Calculated properties

Crystal  Case  Functional  Remark  Result
wurtzite AlN with Mg on 4.17% of the cation sites and Si on 4.17% of the cation sites  stress-free, one quasi-random Al44Mg2Si2N48 cell  HSE06  the same calculation in r2SCAN+rVV10 missed its lab check  thickness-mode electromechanical coupling coefficient kt² 7.0 %
C2H2* + O* → CHC* + OH* step on the (0001) surface of Co  -  RPBE//rev-vdW-DF2  -  activation energy relative to the separately adsorbed reactants 1.48 eV
reaction Ir(EtCp)(chd)* → Ir(chd)* + (EtCp)* on Ir(111) precovered with 1.2 (EtCp) per nm²  1.61 nm² cell, chd: 1,3-cyclohexadiene  harmonic transition-state theory on optB88-vdW//rev-vdW-DF2  the same calculation in rev-vdW-DF2 missed its lab check on clean surfaces' barriers; any barrier to entering the layer is left out; DFT didn't follow the whole path; the saddle is mainly another motion than the bond's breaking; may be too fast, as any rise to the separated fragments isn't counted  log10(sr) at 300 °C, with sr the reactive sticking coefficient without blocking by the layer -2.0
a 4-atom W cluster on bare TiN(111), ending in Ti  lowest form found, unreacted with the surface  PBEsol  the same calculation in r2SCAN+rVV10 missed its lab check; includes a change of the slab's own moment; the program warned about an electronic state; the slab's magnetism may be an artefact  binding energy per atom relative to isolated adatoms (positive = bound) 1.31 eV; reaction energy for cluster(N) → cluster(N−1) + isolated adatom, all adsorbed 1.94 eV